Computed values

O-covered W(110) at a coverage of 3.5 O atoms/nm², starting from the clean surface, 0.85 nm² slab cell by r2SCAN+rVV10 (remark: from a provisional projection) → O-W ICOHP (avg.), added O attached to 3 W -4.15 eV, ICOBI-derived mean bond order of O–W bonds formed by added O having 3 W in the first coordination shell 0.51